Computed values

Crystal  Symmetry  Case  Method  Remark  Result
MgAg2In  Fm-3m, no. 225  -  r2SCAN meta-GGA  not checked against measurements; the lattice has imaginary phonons at 295 K in one or more functionals  ρλ at constant λ 12.1 ×10⁻¹⁶ Ω m²
CaZn2Si2  I4/mmm  r2SCAN structure  DFT (PBEsol)  -  product of bulk resistivity and electron mean free path for current along a, with constant mean free path 20.8 ×10⁻¹⁶ Ω m²; ρ₀λ product along c (constant mean free path approximation) 28.5 ×10⁻¹⁶ Ω m²; resistivity times electron mean free path (same λ for all states, from the directional mean of the conductivity) 22.8 ×10⁻¹⁶ Ω m²
Ru2Si  Pnma  -  RPBE  not checked against measurements  product of bulk resistivity and electron mean free path for current along a, with constant mean free path 15.7 ×10⁻¹⁶ Ω m²; (ρ₀λ)_b, constant mean free path 9.44 ×10⁻¹⁶ Ω m²; ρ₀λ product along c (constant mean free path approximation) 14.6 ×10⁻¹⁶ Ω m²; ρλ averaged over directions at constant λ 12.6 ×10⁻¹⁶ Ω m²
LuPtSi  Pnma, no. 62  r2SCAN structure, axes b < a < c  DFT (PBEsol)  -  product of bulk resistivity and electron mean free path for current along a, with constant mean free path 22.0 ×10⁻¹⁶ Ω m²; (ρ₀λ)_b, constant mean free path 10.6 ×10⁻¹⁶ Ω m²; ρ₀λ product along c (constant mean free path approximation) 23.6 ×10⁻¹⁶ Ω m²; resistivity times electron mean free path (same λ for all states, from the directional mean of the conductivity) 16.5 ×10⁻¹⁶ Ω m²
Zr2PdSb3  P-4m2, no. 115  r2SCAN structure  r2SCAN meta-GGA  -  product of bulk resistivity and electron mean free path for current along a, with constant mean free path 14.5 ×10⁻¹⁶ Ω m²; ρ₀λ product along c (constant mean free path approximation) 73.8 ×10⁻¹⁶ Ω m²; resistivity times electron mean free path (same λ for all states, from the directional mean of the conductivity) 19.8 ×10⁻¹⁶ Ω m²
Ca7Tl3N2  Cmmm, no. 65  r2SCAN structure, axes c < a < b  r²SCAN + spin-orbit coupling  -  product of bulk resistivity and electron mean free path for current along a, with constant mean free path 30.4 ×10⁻¹⁶ Ω m²; (ρ₀λ)_b, constant mean free path 86.4 ×10⁻¹⁶ Ω m²; ρ₀λ product along c (constant mean free path approximation) 15.5 ×10⁻¹⁶ Ω m²; resistivity times electron mean free path (same λ for all states, from the directional mean of the conductivity) 27.5 ×10⁻¹⁶ Ω m²
ZrPdSb  Pnma, no. 62  r2SCAN structure, axes b < a < c  LAK  -  product of bulk resistivity and electron mean free path for current along a, with constant mean free path 21.0 ×10⁻¹⁶ Ω m²; (ρ₀λ)_b, constant mean free path 36.6 ×10⁻¹⁶ Ω m²; ρ₀λ product along c (constant mean free path approximation) 29.3 ×10⁻¹⁶ Ω m²; resistivity times electron mean free path (same λ for all states, from the directional mean of the conductivity) 27.5 ×10⁻¹⁶ Ω m²
TlCu4Se3  P4/mmm, no. 123  r2SCAN structure  r²SCAN + spin-orbit coupling  -  product of bulk resistivity and electron mean free path for current along a, with constant mean free path 23.3 ×10⁻¹⁶ Ω m²; ρ₀λ product along c (constant mean free path approximation) 122 ×10⁻¹⁶ Ω m²; resistivity times electron mean free path (same λ for all states, from the directional mean of the conductivity) 31.9 ×10⁻¹⁶ Ω m²
BaIr2P2  I4/mmm, no. 139  r2SCAN structure  DFT (PBEsol)  -  product of bulk resistivity and electron mean free path for current along a, with constant mean free path 14.6 ×10⁻¹⁶ Ω m²; ρ₀λ product along c (constant mean free path approximation) 14.6 ×10⁻¹⁶ Ω m²; resistivity times electron mean free path (same λ for all states, from the directional mean of the conductivity) 14.6 ×10⁻¹⁶ Ω m²
ZrMoP  P-62m, no. 189  r2SCAN structure  DFT (PBEsol)  -  product of bulk resistivity and electron mean free path for current along a, with constant mean free path 39.4 ×10⁻¹⁶ Ω m²; ρ₀λ product along c (constant mean free path approximation) 18.2 ×10⁻¹⁶ Ω m²; resistivity times electron mean free path (same λ for all states, from the directional mean of the conductivity) 28.4 ×10⁻¹⁶ Ω m²
Hf2Ag  I4/mmm, no. 139  r2SCAN structure  r²SCAN + spin-orbit coupling  -  product of bulk resistivity and electron mean free path for current along a, with constant mean free path 19.6 ×10⁻¹⁶ Ω m²; ρ₀λ product along c (constant mean free path approximation) 26.4 ×10⁻¹⁶ Ω m²; resistivity times electron mean free path (same λ for all states, from the directional mean of the conductivity) 21.4 ×10⁻¹⁶ Ω m²
L12 Ni3Si  -  r2SCAN structure  LAK  -  ρλ at constant λ 21.9 ×10⁻¹⁶ Ω m²
skutterudite BaRu4Sb12  -  r2SCAN structure  LAK  -  ρλ at constant λ 61.1 ×10⁻¹⁶ Ω m²
CrSi2-type HfSn2  -  r2SCAN structure  r²SCAN + spin-orbit coupling  -  product of bulk resistivity and electron mean free path for current along a, with constant mean free path 15.2 ×10⁻¹⁶ Ω m²; ρ₀λ product along c (constant mean free path approximation) 19.2 ×10⁻¹⁶ Ω m²; resistivity times electron mean free path (same λ for all states, from the directional mean of the conductivity) 16.4 ×10⁻¹⁶ Ω m²
CdI2-type TiTe2  -  r2SCAN structure  LAK  without dispersion, so weakly bound layers or chains may lie too far apart; the lattice has imaginary phonons at 295 K in one or more functionals  product of bulk resistivity and electron mean free path for current along a, with constant mean free path 27.6 ×10⁻¹⁶ Ω m²; ρ₀λ product along c (constant mean free path approximation) 209 ×10⁻¹⁶ Ω m²; resistivity times electron mean free path (same λ for all states, from the directional mean of the conductivity) 38.9 ×10⁻¹⁶ Ω m²
HfCuSiAs  P4/nmm, no. 129  r2SCAN structure  r2SCAN meta-GGA  -  product of bulk resistivity and electron mean free path for current along a, with constant mean free path 22.9 ×10⁻¹⁶ Ω m²; ρ₀λ product along c (constant mean free path approximation) 72.3 ×10⁻¹⁶ Ω m²; resistivity times electron mean free path (same λ for all states, from the directional mean of the conductivity) 29.6 ×10⁻¹⁶ Ω m²
TiReSi  P-62m, no. 189  r2SCAN structure  r²SCAN + spin-orbit coupling  -  product of bulk resistivity and electron mean free path for current along a, with constant mean free path 67.6 ×10⁻¹⁶ Ω m²; ρ₀λ product along c (constant mean free path approximation) 19.2 ×10⁻¹⁶ Ω m²; resistivity times electron mean free path (same λ for all states, from the directional mean of the conductivity) 36.8 ×10⁻¹⁶ Ω m²
Hf2Ga3  Fdd2, no. 43  r2SCAN structure, axes c < a < b  LAK  -  product of bulk resistivity and electron mean free path for current along a, with constant mean free path 21.9 ×10⁻¹⁶ Ω m²; (ρ₀λ)_b, constant mean free path 24.4 ×10⁻¹⁶ Ω m²; ρ₀λ product along c (constant mean free path approximation) 13.3 ×10⁻¹⁶ Ω m²; resistivity times electron mean free path (same λ for all states, from the directional mean of the conductivity) 18.5 ×10⁻¹⁶ Ω m²
PtSn4  Ccce  r2SCAN structure, axes c < a < b  r2SCAN meta-GGA  -  product of bulk resistivity and electron mean free path for current along a, with constant mean free path 27.1 ×10⁻¹⁶ Ω m²; (ρ₀λ)_b, constant mean free path 25.2 ×10⁻¹⁶ Ω m²; ρ₀λ product along c (constant mean free path approximation) 23.3 ×10⁻¹⁶ Ω m²; resistivity times electron mean free path (same λ for all states, from the directional mean of the conductivity) 25.1 ×10⁻¹⁶ Ω m²
AuBe5-type LuCu5  -  r2SCAN structure  r²SCAN + spin-orbit coupling  -  ρλ at constant λ 13.9 ×10⁻¹⁶ Ω m²
C15 ZrNi2  -  r2SCAN structure  LAK  the lattice has imaginary phonons at 295 K in one or more functionals  ρλ at constant λ 12.2 ×10⁻¹⁶ Ω m²
CaZn5  P6/mmm, no. 191  r2SCAN structure  r2SCAN meta-GGA  -  product of bulk resistivity and electron mean free path for current along a, with constant mean free path 12.5 ×10⁻¹⁶ Ω m²; ρ₀λ product along c (constant mean free path approximation) 11.1 ×10⁻¹⁶ Ω m²; resistivity times electron mean free path (same λ for all states, from the directional mean of the conductivity) 12.0 ×10⁻¹⁶ Ω m²
LaNiC2  Amm2, no. 38  r2SCAN structure, axes a < b < c  LAK  -  product of bulk resistivity and electron mean free path for current along a, with constant mean free path 11.7 ×10⁻¹⁶ Ω m²; (ρ₀λ)_b, constant mean free path 18.7 ×10⁻¹⁶ Ω m²; ρ₀λ product along c (constant mean free path approximation) 28.9 ×10⁻¹⁶ Ω m²; resistivity times electron mean free path (same λ for all states, from the directional mean of the conductivity) 17.2 ×10⁻¹⁶ Ω m²
Heusler CuAuZn2  Fm-3m, no. 225  r2SCAN structure  LAK  the lattice has imaginary phonons at 295 K in one or more functionals  ρλ at constant λ 8.09 ×10⁻¹⁶ Ω m²
tetragonal ZrH2  -  r2SCAN structure  r²SCAN + spin-orbit coupling  -  product of bulk resistivity and electron mean free path for current along a, with constant mean free path 20.4 ×10⁻¹⁶ Ω m²; ρ₀λ product along c (constant mean free path approximation) 18.7 ×10⁻¹⁶ Ω m²; resistivity times electron mean free path (same λ for all states, from the directional mean of the conductivity) 19.8 ×10⁻¹⁶ Ω m²
B19 MoRh  Pmma  r2SCAN structure, axes b < a < c  r²SCAN + spin-orbit coupling  the lattice has imaginary phonons at 295 K in one or more functionals  product of bulk resistivity and electron mean free path for current along a, with constant mean free path 7.08 ×10⁻¹⁶ Ω m²; (ρ₀λ)_b, constant mean free path 5.27 ×10⁻¹⁶ Ω m²; ρ₀λ product along c (constant mean free path approximation) 7.50 ×10⁻¹⁶ Ω m²; resistivity times electron mean free path (same λ for all states, from the directional mean of the conductivity) 6.46 ×10⁻¹⁶ Ω m²
Rh3Pb2S2  R-3m, no. 166  r2SCAN structure  r²SCAN + spin-orbit coupling  -  product of bulk resistivity and electron mean free path for current along a, with constant mean free path 21.3 ×10⁻¹⁶ Ω m²; ρ₀λ product along c (constant mean free path approximation) 25.4 ×10⁻¹⁶ Ω m²; resistivity times electron mean free path (same λ for all states, from the directional mean of the conductivity) 22.5 ×10⁻¹⁶ Ω m²
CaIr2Ge2  I4/mmm, no. 139  r2SCAN structure  HSE06 hybrid DFT  -  product of bulk resistivity and electron mean free path for current along a, with constant mean free path 23.2 ×10⁻¹⁶ Ω m²; ρ₀λ product along c (constant mean free path approximation) 14.1 ×10⁻¹⁶ Ω m²; resistivity times electron mean free path (same λ for all states, from the directional mean of the conductivity) 19.1 ×10⁻¹⁶ Ω m²
NiPdSi  P-62m, no. 189  r2SCAN structure  LAK  -  product of bulk resistivity and electron mean free path for current along a, with constant mean free path 21.9 ×10⁻¹⁶ Ω m²; ρ₀λ product along c (constant mean free path approximation) 16.1 ×10⁻¹⁶ Ω m²; resistivity times electron mean free path (same λ for all states, from the directional mean of the conductivity) 19.6 ×10⁻¹⁶ Ω m²
Zr2Ni12P7  P-6, no. 174  r2SCAN structure  r2SCAN meta-GGA  -  product of bulk resistivity and electron mean free path for current along a, with constant mean free path 59.9 ×10⁻¹⁶ Ω m²; ρ₀λ product along c (constant mean free path approximation) 23.4 ×10⁻¹⁶ Ω m²; resistivity times electron mean free path (same λ for all states, from the directional mean of the conductivity) 39.4 ×10⁻¹⁶ Ω m²
RhGe4  P3121  r2SCAN structure  r²SCAN + spin-orbit coupling  -  product of bulk resistivity and electron mean free path for current along a, with constant mean free path 46.8 ×10⁻¹⁶ Ω m²; ρ₀λ product along c (constant mean free path approximation) 21.2 ×10⁻¹⁶ Ω m²; resistivity times electron mean free path (same λ for all states, from the directional mean of the conductivity) 33.3 ×10⁻¹⁶ Ω m²
YRu2Si2  I4/mmm, no. 139  -  r2SCAN meta-GGA  not checked against measurements  product of bulk resistivity and electron mean free path for current along a, with constant mean free path 16.2 ×10⁻¹⁶ Ω m²; ρ₀λ product along c (constant mean free path approximation) 9.95 ×10⁻¹⁶ Ω m²; ρλ averaged over directions at constant λ 13.4 ×10⁻¹⁶ Ω m²